formula	space group	case	theory	remark	result
(CH3)3CNH2 adsorbed on Mo/N-terminated β-Mo2N(001)	-	-	rev-vdW-DF2	this method missed its lab check on binding energies	harmonic free energy of adsorption at 10 Pa (200 °C) -0.27 eV; harmonic free energy of adsorption at 10 Pa (300 °C) -0.01 eV; harmonic free energy of adsorption at 10 Pa (400 °C) 0.26 eV
breaking of the Si-N bond of the SiN_x model cluster Si(NH₂)F₂-NH₂ by the HF/H₃O⁺ pair in water	-	3 extra explicit H2O, [preassociated etchant] = 1 M, associative mechanism	B3LYP-D4/C-PCM	this method missed its lab check; ωB97M-V's Si-N barriers are far below those from measured etch rates	Gibbs energy rise at 25 °C (between the two points that set ωB97M-V's barrier) 75.9 kJ/mol
monoclinic HfO₂	P2₁/c	Hᵢ-Fᵢ associate, charge -1, spin 1/2, about C1 symmetry, nucleus: Hf with 7 O at 2.08 to 2.27 Å and 1 H at 2.42 Å, with the most spin	HSE06	hardly checked against measurements for such a metal; this charge is never the stable one; the orbital term is left out, and may be large; the isotropic part lacks core polarization	isotropic ¹⁷⁷Hf hyperfine coupling a -20.2 MHz; axial ¹⁷⁷Hf hyperfine coupling b (A∥ = a + 2b) 6.33 MHz
low-density amorphous InGaZnO₄ (5.24 g/cm³)	-	In atom (neighbours O at 2.10, 2.10, 2.11 and 2.15 Å; H at 1.85 Å; nearest metal Zn at 3.25 Å; 1.85 Å from the defect) at interstitial H (charge -1; as H on metal; nearest metals In at 1.9 Å, In at 2.1 Å, Ga at 3.1 Å, Zn at 3.3 Å and Zn at 3.5 Å)	HSE06 on r²SCAN geometries	such values missed their lab check, which had only other elements; a learned potential made the glass; usually not the lowest form at this charge	quadrupole coupling C_Q of ¹¹⁵In 209 MHz; field-gradient asymmetry η 0.28
gas-phase dissociation InMe(NMe2)2 → InMe(NMe2) + NMe2	-	-	B2GP-PLYP-D3(BJ)//ωB97X-D3(BJ)	not checked against measurements	bond dissociation energy at 0 K 2.50 eV
AlRh	Pm3̄m	randomly located oxygen interstitial defects (O_i), concentration of 11.8 per 100 host sites	LDA on PBEsol geometries	not fully relaxed	density of states at the Fermi level 0.31 states/(eV atom)
the intermediate in the aqueous cleavage of the Si-O bond of Si(CH3)2(CH2OC(O)(C(CH3)(=CH2)))-OCH3 by OH⁻	-	3 further explicit waters, etchant at 1 mol/L, associative path; at this point: adduct	ωB97M-V/SMD//B3LYP-D4	-	Si-O Wiberg bond order (bond to the leaving group) 0.49; intrinsic atomic orbital charge on the central Si 1.50 e; intrinsic atomic orbital charge on the leaving O -0.74 e
Si	-	point defect N_{Si}, total magnetic moment 1 μB for q = 0 and 0 μB for q = -1	HISS	this method missed its lab check	transition level above valence band (0/-1) 1.23 eV; transition level below conduction band (0/-1) 0.19 eV
neutral Ir atom interacting with a neutral Hg atom in vacuum	-	lowest electronic state found, interaction energy divided by the bare nuclear Coulomb repulsion	scalar-relativistic r²SCAN	not checked against measurements; lacks spin-orbit coupling, which matters here	screening function (1.2 Å apart) 0.00194; screening function (1.3 Å apart) 0.00137; screening function (1.4 Å apart) 0.000956; screening function (1.5 Å apart) 0.000666; screening function (1.6 Å apart) 0.000460; screening function (1.8 Å apart) 0.000206
OH/NH-terminated β-Si₃N₄(0001) (6.0 OH/nm², 6.0 NH/nm²)	-	etch step (*N)2(*NH)SiF + HF(g) → (*N)2SiF2···*NH2 (HF adding across the Si-N back bond (to *NH)), 1.50 nm² surface cell	transition-state theory on HSE06-D3(BJ)//r²SCAN+rVV10 with a CCSD(T) cluster correction	r2SCAN+rVV10 missed its lab check on barriers; the surface is metastable, as it has a lower form	log10 of the rate of crossing the barrier in s⁻¹ (from the gas at 1 Torr, per free site, 25 °C) -15.0; log10 of the rate of crossing the barrier in s⁻¹ (from the gas at 1 Torr, per free site, 250 °C) -7.6; log10 of the rate of crossing the barrier in s⁻¹ (from the gas at 1 Torr, per free site, 600 °C) -3.6; log10 of the rate constant of crossing the barrier in s⁻¹ (from the adsorbed state, 25 °C) -10.3; log10 of the rate constant of crossing the barrier in s⁻¹ (from the adsorbed state, 250 °C) -0.7; log10 of the rate constant of crossing the barrier in s⁻¹ (from the adsorbed state, 600 °C) 4.4
hydroxylated anatase TiO₂(001) (4.7 terminal OH per nm²) with adsorbed NH	-	molecularly adsorbed at 0.78 per nm²	rev-vdW-DF2//r²SCAN+rVV10	not checked against measurements; the real surface's reconstruction is left out; at best metastable, as a reacted form is lower in r2SCAN+rVV10	adsorption energy (negative if bound) -1.89 eV
AlBrCl(ads) on Al₃Ta(110) with Al termination	-	-	rev-vdW-DF2	-	shortest bond from adsorbate Al to surface Ta 2.61 Å; shortest bond from adsorbate Al to surface Al 2.90 Å; shortest bond from adsorbate Br to surface Al 2.90 Å; shortest bond from adsorbate Cl to surface Al 2.70 Å; Al-Br bond length within the adsorbate 2.37 Å; Al-Cl bond length within the adsorbate 2.22 Å
gas-phase ion-pair formation e⁻ + RhCp(CO)(PMe3) → RhCp(PMe3)⁻ + CO⁺ + e⁻	-	-	PBE0-D3(BJ)//ωB97X-D3(BJ)	not checked against measurements	thermochemical threshold energy at 0 K 15.97 eV
amorphous In-Ga-Zn oxide (In:Ga:Zn = 3:1:2)	-	Zn atom (bonded to 3 O; to 4 O without the defect; 1.70 Å from the defect) at an O vacancy (charge 0; the missing O was bonded to 2 In and 2 Zn; nearest metals Zn at 1.7 Å, In at 2.0 Å, Zn at 2.3 Å, In at 2.5 Å and In at 3.2 Å)	LAK on r²SCAN geometries	such values missed their lab check; a learned potential made the glass; it may ionize in a larger cell	quadrupole coupling C_Q of ⁶⁷Zn 20.6 MHz
gaseous ZnCl2(SMe2)	-	name: dichloro(dimethyl sulfide)zinc	ωB97M-V//ωB97X-D3(BJ)	-	S 3p share of the orbital emptied by vertical ionization 52 %; Cl 3p share of the orbital emptied by vertical ionization 36 %; H 1s share of the orbital emptied by vertical ionization 6 %; Zn 3d share of the orbital emptied by vertical ionization 4 %; root-mean-square radius of the orbital emptied by vertical ionization 2.3 Å
Be-doped wurtzite GaN with 18.8% cation substitution and compensating N vacancies on 6.25% of N sites	-	σ = 0, single SQS configuration, Ga₃₉Be₉N₄₅	r²SCAN+rVV10	not checked against measurements	longitudinal sound speed along c at open circuit 8.08 km/s